First-principles data

Q: What does TM give for Y3Sc3C2 in C2/m (C2/m order with 61% unlike pairs) (remark: doubtful: it includes the strain energy of another functional's geometry)?
A: The formation energy is -0.26 eV per atom.

Q: What does M06-2X give for rock-salt SnTe in Fm-3m (+1.5% uniaxial strain along [111], other dimensions held)?
A: The onset of strong absorption (10 per μm) is 2.490 eV, the reflectance at 589 nm is 47.87 %, the refractive index at 589 nm is 5.491, the extinction coefficient at 589 nm is 0.000, the refractive index at 193 nm is 0.568 and the extinction coefficient at 193 nm is 3.017.
When unstrained SnTe (Fm-3m) is measured, the refractive index is 6.5 (at 1000 nm, 298 K).